First-principles data

Q: What does HSE06 give for hexagonal Li2NbVSe4(11-20) surface in P-6m2 (5.1 Å thin film)?
A: The ionization energy is 4.7 eV.

Task: estimate the optB88-vdW result for 6R-TaSe2.
Answer: density of states within about 0.4 eV of the Fermi energy 0.582 states/eV per atom

Q: What does PBEsol give for monoclinic RbLiCd3O4(010) surface in Cm (3.7 Å thin film)?
A: The ionization energy is 3.6 eV.

Task: estimate the PBEsol+D3 result for tetragonal Li2BaAs2(100) surface in I4/mmm (13.5 Å thin film).
Answer: E_vac − E_CBM 2.6 eV

Task: estimate the GAM result for monoclinic ordered Ta0.75Nb1.25N3 in Pm (remark: doubtful: it includes the strain energy of another functional's geometry).
Answer: alloy formation enthalpy from the Pnma parent compounds Ta2N3 and Nb2N3 -6.677 meV per atom

Q: What does PBEsol give for monoclinic PbCdSn2Se2S2 in C2/m?
A: The average bond length from Se to its 6 closest atoms is 2.934 Å and the average bond length from S to its 6 closest atoms is 2.893 Å.

Task: estimate the PBEsol result for orthorhombic Cr2TiHf2N5 in Imm2.
Answer: formation energy -1.4 eV/atom

Q: What does r²SCAN+rVV10 give for CaRh3GaGe in P-6m2?
A: The density of states within about 0.4 eV of the Fermi energy is 0.459 states/eV per atom.

Task: estimate the SevenNet-0 (machine-learned potential) result for monoclinic BaCuAgO2 in C2/c.
Answer: polycrystalline shear wave velocity 1.903 km/s and Debye temperature from elastic constants 241.0 K

Task: estimate the LDA result for monoclinic BiAs3S6 in P21/m.
Answer: mh* (harmonic average over directions) 0.759 m₀

Q: What does r²SCAN+SOC give for tetragonal ordered In0.6Ga0.4Te(110) surface in I4/mmm (12.1 Å thin film)?
A: The vacuum work function is 4.5 eV.

Task: estimate the r²SCAN+SOC result for a neutral nitrogen interstitial defect (N_i) in trigonal Sc3Ag4Ge2 in P31m (27-site supercell).
Answer: density of states within about 0.4 eV of the Fermi energy 0.431 states/eV per atom

Task: estimate the HSE06 result for orthorhombic Nb2Mo3Si10(010) surface in Fmmm (8.0 Å thin film) (remark: doubtful: it includes the strain energy of another functional's geometry).
Answer: γ_surf 2.3 J m-2

Q: What does HSE06+D3(BJ) give for a neutral Ga vacancy (site 1 of 2) in In3GaTe2Se2 in P3m1 (48-atom cell)?
A: The computed largest spacing between adjacent energy levels near the Fermi level is 0.273 eV, the computed ε(lowest unoccupied) − ε(highest occupied) is 0.000 eV, the total magnetization of the cell is 0.997 μB and the maximum spin magnetic moment on a single atom is 0.116 μB.

Task: estimate the HSE06+D3(BJ) result for gallium incorporated on the zinc sublattice (Ga_Zn) in orthorhombic LiZnCl3 in Cmc21 (1/6 substitution).
Answer: computed largest spacing between adjacent energy levels near the Fermi level 2.805 eV, computed ε(lowest unoccupied) − ε(highest occupied) 1.301 eV, total magnetization of the cell 1 μB and maximum spin magnetic moment on a single atom 0.321 μB

Q: What does HSE06 give for bismuth incorporated on the titanium sublattice (Bi_Ti) in D019 Ti3In in P63/mmc (1/18 substitution) (remark: doubtful: it includes the strain energy of another functional's geometry)?
A: The substitution energy is 0.8 eV.